Crystal; Symmetry; Functional; Result
Fe3IrP2; #26; DFT (r2SCAN); "nearest neighbours (Fe–P) 2.14 Å; nearest neighbours (Ir–P) 2.34 Å"
Ba2Sr6RhAu; Fm-3m; DFT (r2SCAN); "nearest neighbours (Sr–Rh) 2.99 Å; nearest neighbours (Sr–Au) 3.17 Å; nearest neighbours (Ba–Sr) 4.35 Å"
Mn5Fe5Si6; #38; DFT (r2SCAN); "nearest neighbours (Fe–Si) 2.34 Å; nearest neighbours (Mn–Mn) 2.38 Å; nearest neighbours (Mn–Si) 2.39 Å"
Ba3Zn2Ge2; #12; DFT (r2SCAN); "nearest neighbours (Zn–Ge) 2.61 Å; nearest neighbours (Ba–Zn) 3.31 Å"
Ti9GaAl2; P4/mmm; DFT (r2SCAN); "nearest neighbours (Ti–Ga) 2.84 Å; nearest neighbours (Ti–Ti) 2.84 Å; nearest neighbours (Ti–Al) 2.86 Å"
La3YTe6; #148; r2SCAN+rVV10; "nearest neighbours (Y–Te) 3.01 Å; nearest neighbours (La–Te) 3.14 Å"
ordered MgHf0.5Zr0.5; #99; DFT (r2SCAN); "nearest neighbours (Hf–Hf) 3.07 Å; nearest neighbours (Mg–Mg) 3.07 Å; nearest neighbours (Zr–Zr) 3.07 Å"
Zr2AuAl; #139; DFT (r2SCAN); "nearest neighbours (Zr–Al) 3.00 Å; nearest neighbours (Zr–Au) 3.00 Å"